bare Ni(111) surface, etch step SF6(g) → 3 F (each on 1 Ni) + SF3 (near the surface, with no covalent bond to it), where the SF3 is held as a cation (SF6 breaking its S-F bond), 0.83 nm² surface cell by RPBE//r²SCAN+rVV10 (remark: not checked against measurements) → energy of adsorption before the reaction step (negative if bound) 0.20 eV, reaction energy relative to the separated reactants -1.13 eV
α-cristobalite SiO₂(101) with a single-silanol density of 4.9 nm⁻², reaction Ta-O-H* + LaCp3 → Ta-O-La(C5H5)2* + CpH (next cycle's ligand exchange; following O-H* + TaCl5 → O-TaCl4* + HCl and then O-TaCl4* + H2O → O-TaCl3(OH)* + HCl and then O-TaCl3(OH)* + H2O → O-TaCl2(OH)2* + HCl and then O-TaCl2(OH)2* + H2O → O-TaCl(OH)3* + HCl and then O-TaCl(OH)3* + H2O → O-Ta(OH)4* + HCl; the grafted Ta is bonded to one O and one OH of the surface), 1.63 nm² supercell by rev-vdW-DF2//r²SCAN+rVV10 (remark: not checked against measurements) → energy change on reactant adsorption (adsorbed minus separated) -1.44 eV, overall reaction energy ΔE (isolated reactants → isolated products) -0.85 eV, energy of the separated products relative to the separated reactants for the best site identified -1.20 eV, relative energy of the adsorbed product state before desorption (separated reactants = 0) -1.55 eV, energy required to desorb the gaseous product 0.70 eV
Br-Ge(100) surface (2×1, 1 Br on each dimer atom), etch step (*Ge)2(*GeBr)GeBr + HF(g) → (*Ge)2GeBrF + *GeHBr (HF breaking the Ge-Ge dimer bond), 1.28 nm² surface cell by HSE06-D3(BJ)//r²SCAN+rVV10 (remark: not checked against measurements) → energy change on adsorption of the intact reactant (negative if bound) -0.18 eV, product energy relative to the separated reactants 0.64 eV, E(product) − E(separated reactants) at the best site found 0.66 eV
hydroxylated wurtzite ZnO(10-10), with 3.0 terminal OH, 3.0 bridging OH and 3.0 H2O per nm², reaction O-H* + MoO2Cl2 → O-MoO2Cl* + HCl (first ligand exchange), 1.34 nm² supercell by RPBE//r²SCAN+rVV10 (remark: not checked against measurements; includes a rearrangement of the surface; other bonds change too) → energy change on reactant adsorption (adsorbed minus separated) 0.05 eV
NH₂/NH-terminated a-Si₃N₄ (4.3 NH₂ nm⁻², 4.3 NH nm⁻²), etch step (*N)2(*NH)Si(NH2) + HCl(g) → (*N)2(*NH)SiCl + NH3(g) (HCl replacing NH2), Si site, reactant r(Si-N) = 1.71, 1.71, 1.81, 1.85 Å, rupture of the 1.71 Å bond, A_cell = 1.16 nm² by HSE06-D3(BJ)//r²SCAN+rVV10 (remark: not checked against measurements; a proton is already shared or passed in the adsorbed state; one patch of a glass that a learned potential made; one site of one small amorphous model; the surface is metastable, as it has a lower form) → energy change on adsorption of the intact reactant (negative if bound) -1.23 eV
LiF (100), ligand transfer F* + SiHCl(CH3)2 → H* + SiFCl(CH3)2, which hands H to a top Li atom (originally bonded to 5 F), 1.18 nm² surface cell by ωB97M-V//r²SCAN+rVV10 (remark: not checked against measurements) → energy of adsorption before the reaction step (negative if bound) -0.34 eV, reaction energy with the surface in its lowest-energy configuration found, separated reactants to separated products 1.14 eV
Si(110) surface with each topmost Si atom bonded to one H atom, etch step H2O2(g) → H2O (near the surface, with no covalent bond to it) + O (on the site's own Si and its neighbour H), with the surface's Si-H (the named bond) parted (the first reaction of H2O2 near the Si-H end group's bond of (*Si)(*SiH)2SiH), 1.25 nm² surface cell by rev-vdW-DF2//r²SCAN+rVV10 (remark: not checked against measurements) → energy change on adsorption of the intact reactant (negative if bound) -0.20 eV, product energy relative to the separated reactants -4.24 eV
ZrF₄ (amorphous), ligand transfer F* + SiCl2(CH3)2 → Cl* + SiFCl(CH3)2, which hands Cl to a top Zr atom (originally bonded to 6 F), 1.39 nm² surface cell by r²SCAN+rVV10 (remark: not checked against measurements; one site of one small amorphous model) → energy of adsorption before the reaction step (negative if bound) -0.61 eV, overall reaction energy, separated reactants to separated products -0.22 eV, reaction energy with products still adsorbed, relative to the separated reactants -0.91 eV, energy change on desorption of the gaseous product 0.69 eV